tetragonal SnRuZr (P4/nmm) by r2SCAN meta-GGA -> unscreened plasma frequency 3.00 eV, RMS Fermi velocity 5.07 ×10⁵ m/s, ρ·λ 29.5 ×10⁻¹⁶ Ω m², minimum plasma frequency 2.90 eV, max. plasma freq. 3.04 eV, figure of merit ρλ along the optimal transport axis 28.5 ×10⁻¹⁶ Ω m²
tetragonal Ga4IrNi3Y2 (P-4m2) by r2SCAN meta-GGA -> unscreened plasma frequency 4.51 eV, RMS Fermi velocity 4.61 ×10⁵ m/s, ρ·λ 11.9 ×10⁻¹⁶ Ω m², minimum plasma frequency 3.61 eV, max. plasma freq. 4.90 eV, figure of merit ρλ along the optimal transport axis 9.87 ×10⁻¹⁶ Ω m²
monoclinic Au7Pt3 (C2/m) by r2SCAN meta-GGA -> unscreened plasma frequency 5.78 eV, RMS Fermi velocity 7.10 ×10⁵ m/s, ρ·λ 11.8 ×10⁻¹⁶ Ω m², minimum plasma frequency 5.51 eV, max. plasma freq. 6.18 eV, figure of merit ρλ along the optimal transport axis 10.1 ×10⁻¹⁶ Ω m²
NbRu2Au (P4/mmm) by r2SCAN meta-GGA -> unscreened plasma frequency 5.47 eV, RMS Fermi velocity 5.77 ×10⁵ m/s, ρ·λ 10.2 ×10⁻¹⁶ Ω m², minimum plasma frequency 4.84 eV, max. plasma freq. 5.76 eV, figure of merit ρλ along the optimal transport axis 9.11 ×10⁻¹⁶ Ω m²
Ti5TaOs4 (P4/mmm) by r2SCAN meta-GGA -> unscreened plasma frequency 3.93 eV, RMS Fermi velocity 4.40 ×10⁵ m/s, ρ·λ 15.7 ×10⁻¹⁶ Ω m², minimum plasma frequency 2.77 eV, max. plasma freq. 4.39 eV, figure of merit ρλ along the optimal transport axis 12.6 ×10⁻¹⁶ Ω m²
tetragonal CuFr2O2 (I4/mmm) by r²SCAN+rVV10 -> unscreened plasma frequency 1.44 eV, RMS Fermi velocity 1.82 ×10⁵ m/s, ρ·λ 43.9 ×10⁻¹⁶ Ω m², minimum plasma frequency 0.52 eV, max. plasma freq. 1.72 eV, figure of merit ρλ along the optimal transport axis 30.6 ×10⁻¹⁶ Ω m²
tetragonal Ga3Zn4CuCa2 (P-4m2) by r2SCAN meta-GGA -> unscreened plasma frequency 5.83 eV, RMS Fermi velocity 7.63 ×10⁵ m/s, ρ·λ 11.7 ×10⁻¹⁶ Ω m², minimum plasma frequency 5.27 eV, max. plasma freq. 6.09 eV, figure of merit ρλ along the optimal transport axis 10.2 ×10⁻¹⁶ Ω m²
BaZnSb2 (Pnma) by r²SCAN+rVV10 -> unscreened plasma frequency 0.92 eV, RMS Fermi velocity 3.67 ×10⁵ m/s, ρ·λ 268 ×10⁻¹⁶ Ω m², minimum plasma frequency 0.64 eV, max. plasma freq. 1.13 eV, figure of merit ρλ along the optimal transport axis 235 ×10⁻¹⁶ Ω m²
monoclinic Pd8AsP2 (Cm) by r2SCAN meta-GGA -> unscreened plasma frequency 3.47 eV, RMS Fermi velocity 4.21 ×10⁵ m/s, ρ·λ 18.1 ×10⁻¹⁶ Ω m², minimum plasma frequency 2.71 eV, max. plasma freq. 3.93 eV, figure of merit ρλ along the optimal transport axis 15.1 ×10⁻¹⁶ Ω m²
Ru3Rh6Pt2 (P-1) by r2SCAN meta-GGA -> unscreened plasma frequency 5.68 eV, RMS Fermi velocity 4.04 ×10⁵ m/s, ρ·λ 6.73 ×10⁻¹⁶ Ω m², minimum plasma frequency 5.29 eV, max. plasma freq. 6.13 eV, figure of merit ρλ along the optimal transport axis 5.89 ×10⁻¹⁶ Ω m²
cubic InNbRu2 (Fm-3m) by r2SCAN meta-GGA -> unscreened plasma frequency 1.01 eV, RMS Fermi velocity 3.85 ×10⁵ m/s, ρ·λ 193 ×10⁻¹⁶ Ω m²
cubic InMgYCa (F-43m) by r2SCAN meta-GGA -> unscreened plasma frequency 2.97 eV, RMS Fermi velocity 4.61 ×10⁵ m/s, ρ·λ 27.0 ×10⁻¹⁶ Ω m²
orthorhombic NiCeSi2 (Cmcm) by r2SCAN meta-GGA -> unscreened plasma frequency 1.83 eV, RMS Fermi velocity 1.43 ×10⁵ m/s, ρ·λ 27.0 ×10⁻¹⁶ Ω m², minimum plasma frequency 1.36 eV, max. plasma freq. 2.14 eV, figure of merit ρλ along the optimal transport axis 20.5 ×10⁻¹⁶ Ω m²
orthorhombic Mo3Sc2Si4 (Pnma) by r2SCAN meta-GGA -> unscreened plasma frequency 0.86 eV, RMS Fermi velocity 1.36 ×10⁵ m/s, ρ·λ 99.7 ×10⁻¹⁶ Ω m², minimum plasma frequency 0.70 eV, max. plasma freq. 1.04 eV, figure of merit ρλ along the optimal transport axis 69.2 ×10⁻¹⁶ Ω m²
monoclinic Co3Fe5 (P2/m) by r2SCAN meta-GGA -> unscreened plasma frequency 6.60 eV, RMS Fermi velocity 7.27 ×10⁵ m/s, ρ·λ 10.0 ×10⁻¹⁶ Ω m², minimum plasma frequency 6.54 eV, max. plasma freq. 6.67 eV, figure of merit ρλ along the optimal transport axis 9.63 ×10⁻¹⁶ Ω m²
TiCuAuIn (F-43m) by r2SCAN meta-GGA -> unscreened plasma frequency 3.65 eV, RMS Fermi velocity 4.44 ×10⁵ m/s, ρ·λ 17.2 ×10⁻¹⁶ Ω m²
Ba4AgAu3 (Pm) by r2SCAN meta-GGA -> unscreened plasma frequency 2.65 eV, RMS Fermi velocity 3.79 ×10⁵ m/s, ρ·λ 28.6 ×10⁻¹⁶ Ω m², minimum plasma frequency 2.38 eV, max. plasma freq. 2.97 eV, figure of merit ρλ along the optimal transport axis 23.8 ×10⁻¹⁶ Ω m²
tetragonal ZnCu4Ni4 (I4/mmm) by r2SCAN meta-GGA -> unscreened plasma frequency 4.04 eV, RMS Fermi velocity 3.49 ×10⁵ m/s, ρ·λ 12.1 ×10⁻¹⁶ Ω m², minimum plasma frequency 3.38 eV, max. plasma freq. 4.33 eV, figure of merit ρλ along the optimal transport axis 11.1 ×10⁻¹⁶ Ω m²
cubic PtIrMg6Sr2 (Fm-3m) by r2SCAN meta-GGA -> unscreened plasma frequency 3.75 eV, RMS Fermi velocity 6.24 ×10⁵ m/s, ρ·λ 25.0 ×10⁻¹⁶ Ω m²
monoclinic IrY2Si (P21/m) by r2SCAN meta-GGA -> unscreened plasma frequency 3.03 eV, RMS Fermi velocity 3.59 ×10⁵ m/s, ρ·λ 20.3 ×10⁻¹⁶ Ω m², minimum plasma frequency 2.44 eV, max. plasma freq. 3.75 eV, figure of merit ρλ along the optimal transport axis 13.7 ×10⁻¹⁶ Ω m²
tetragonal Pt2Rh9Ni (P4/mmm) by r2SCAN meta-GGA -> unscreened plasma frequency 6.42 eV, RMS Fermi velocity 4.20 ×10⁵ m/s, ρ·λ 5.52 ×10⁻¹⁶ Ω m², minimum plasma frequency 5.82 eV, max. plasma freq. 6.70 eV, figure of merit ρλ along the optimal transport axis 5.06 ×10⁻¹⁶ Ω m²
μ-Co6Ta7 by r2SCAN meta-GGA -> unscreened plasma frequency 2.62 eV, RMS Fermi velocity 1.97 ×10⁵ m/s, ρ·λ 15.3 ×10⁻¹⁶ Ω m², minimum plasma frequency 2.25 eV, max. plasma freq. 2.78 eV, figure of merit ρλ along the optimal transport axis 13.8 ×10⁻¹⁶ Ω m²
orthorhombic Ga2Ni3Fe3 (Pmmm) by r2SCAN meta-GGA -> unscreened plasma frequency 2.42 eV, RMS Fermi velocity 2.49 ×10⁵ m/s, ρ·λ 23.1 ×10⁻¹⁶ Ω m², minimum plasma frequency 2.12 eV, max. plasma freq. 2.88 eV, figure of merit ρλ along the optimal transport axis 16.6 ×10⁻¹⁶ Ω m²
cubic Mg4ScLa (F-43m) by r2SCAN meta-GGA -> unscreened plasma frequency 3.14 eV, RMS Fermi velocity 3.06 ×10⁵ m/s, ρ·λ 16.4 ×10⁻¹⁶ Ω m²
cubic Au7Cu (Fm-3m) by r2SCAN meta-GGA -> unscreened plasma frequency 8.56 eV, RMS Fermi velocity 13.1 ×10⁵ m/s, ρ·λ 9.35 ×10⁻¹⁶ Ω m²
orthorhombic ZnCu5 (Cmmm) by r2SCAN meta-GGA -> unscreened plasma frequency 8.83 eV, RMS Fermi velocity 11.2 ×10⁵ m/s, ρ·λ 7.21 ×10⁻¹⁶ Ω m², minimum plasma frequency 8.73 eV, max. plasma freq. 9.02 eV, figure of merit ρλ along the optimal transport axis 6.91 ×10⁻¹⁶ Ω m²
monoclinic AlInHf4 (C2/m) by r2SCAN meta-GGA -> unscreened plasma frequency 3.30 eV, RMS Fermi velocity 4.36 ×10⁵ m/s, ρ·λ 21.7 ×10⁻¹⁶ Ω m², minimum plasma frequency 2.32 eV, max. plasma freq. 4.40 eV, figure of merit ρλ along the optimal transport axis 14.2 ×10⁻¹⁶ Ω m²
trigonal Ga3Co2 (P-3m1) by r2SCAN meta-GGA -> unscreened plasma frequency 4.74 eV, RMS Fermi velocity 4.30 ×10⁵ m/s, ρ·λ 11.0 ×10⁻¹⁶ Ω m², minimum plasma frequency 4.08 eV, max. plasma freq. 5.03 eV, figure of merit ρλ along the optimal transport axis 9.61 ×10⁻¹⁶ Ω m²
tetragonal Zr2HfGe2 (P4/mbm) by r2SCAN meta-GGA -> unscreened plasma frequency 3.19 eV, RMS Fermi velocity 3.19 ×10⁵ m/s, ρ·λ 16.0 ×10⁻¹⁶ Ω m², minimum plasma frequency 2.99 eV, max. plasma freq. 3.56 eV, figure of merit ρλ along the optimal transport axis 12.8 ×10⁻¹⁶ Ω m²
orthorhombic NbTa2B4 (Immm) by r2SCAN meta-GGA -> unscreened plasma frequency 5.89 eV, RMS Fermi velocity 7.42 ×10⁵ m/s, ρ·λ 10.9 ×10⁻¹⁶ Ω m², minimum plasma frequency 5.43 eV, max. plasma freq. 6.50 eV, figure of merit ρλ along the optimal transport axis 8.84 ×10⁻¹⁶ Ω m²
orthorhombic Ga3Cu2Pd (Pmc21) by r2SCAN meta-GGA -> unscreened plasma frequency 5.60 eV, RMS Fermi velocity 8.63 ×10⁵ m/s, ρ·λ 14.6 ×10⁻¹⁶ Ω m², minimum plasma frequency 4.41 eV, max. plasma freq. 6.92 eV, figure of merit ρλ along the optimal transport axis 11.1 ×10⁻¹⁶ Ω m²
trigonal Hf2YP3 (P-3m1) by r2SCAN meta-GGA -> unscreened plasma frequency 4.68 eV, RMS Fermi velocity 7.37 ×10⁵ m/s, ρ·λ 17.2 ×10⁻¹⁶ Ω m², minimum plasma frequency 3.93 eV, max. plasma freq. 5.01 eV, figure of merit ρλ along the optimal transport axis 15.2 ×10⁻¹⁶ Ω m²